Computed values

Calculations on monoclinic In6N5P (Cm) with PET-MAD-S 1.6 (machine-learned potential) yield a bulk modulus of 119 GPa.